NiAl₇ [Fm3̄m, #225] by DFT-r2SCAN → a 7.802 Å
Sr₃CaS₂Cl₄ [Pm, #6] by r²SCAN+D3(BJ) → shear modulus (VRH average) 12.40 GPa, Hill-averaged Young's modulus 31.42 GPa, E_mix (ref. Ca₂SCl₂ and Sr₂SCl₂, both R3̄m) 6.740 meV/atom, Poisson's ratio (Hill) 0.267
Y₅PdAl₄ [P4/mmm, #123] by PET-MAD-S 1.6 (machine-learned potential) → cell volume per atom 23 Å3/atom
Sr₂CdO₃ [Immm, #71] by DFT-PBEsol → theoretical bandgap 1.9 eV
MgCdZn₂Se₄ [I4̄2m, #121], sulfur-for-selenium substitution, 1/16 substitution by B3LYP → theoretical maximum gap around the Fermi energy 2.720 eV, theoretical energy of the lowest unoccupied state relative to the highest occupied state 2.720 eV
CaLa₂Cu₃ [P4/mmm, #123], hafnium-for-lanthanum substitution, 1/8 substitution by LAK → mean density of states in a window of roughly ±0.4 eV centred on E_F 0.725 states/eV per atom
Ge₃SeTe₂ [P3m1, #156] by PET-MAD-S 1.6 (machine-learned potential) → shear modulus (VRH average) 22.98 GPa, Hill-averaged Young's modulus 55.47 GPa, elastic stiffness c11 83.97 GPa, elastic stiffness c12 19.48 GPa, elastic stiffness c13 21.90 GPa, elastic stiffness c33 28.44 GPa
Al₄NAs₃ [C2, #5], neutral arsenic monovacancy (site 1 of 2), 48 atoms per supercell by DFT-PBEsol → mean density of states in a window of roughly ±0.4 eV centred on E_F 0.092 states/eV per atom
Ga₄Sb₃As [Amm2, #38] by DFT-r2SCAN → calculated density 5.176 g/cm^3, ⟨d_NN⟩ 2.568 Å, a 4.266 Å, b-axis lattice constant 10.52 Å, lattice parameter c 10.29 Å, mean nearest-neighbour (NN) distance of arsenic for a coordination number of 4 2.522 Å
V₅GaAl₂, (100) film, approximately 9 Å in thickness, {110}-oriented in the parent tetragonal frame, magnesium in place of the outermost aluminum by DFT-PBEsol → theoretical bandgap 0.0 eV
BaMn₂Bi₂ [I4/mmm, #139], (1 0 0) surface, 9.1 Å thick film by DFT-PBEsol (remark: not the ground state) → net magnetic moment μ 1.5 μB/atom
CuZnAs [P6₃mc, #186], (112̄0) surface, 4.1 Å thick film by DFT-HSE06 (remark: doubtful: it includes the strain energy of another functional's geometry) → E_surf 0.5 J m-2
SrGeN2 [P21/c] by DFT-PBEsol → lowest Γ-point phonon frequency excluding acoustic modes (imaginary reported as negative) 75.25 cm-1
Hg₂Zn₄SeTe₅ [P3m1, #156] by DFT-HSE06 → theoretical maximum gap around the Fermi energy 0.627 eV, theoretical energy of the lowest unoccupied state relative to the highest occupied state 0.627 eV
Hf₆InSb [Pm3̄, #200], tin-for-antimony substitution, 1/4 substitution by AM05 → mean density of states in a window of roughly ±0.4 eV centred on E_F 1.079 states/eV per atom
Tl₃CdSb [P2₁/m, #11] by DFT (LDA) → theoretical bandgap 0.0 eV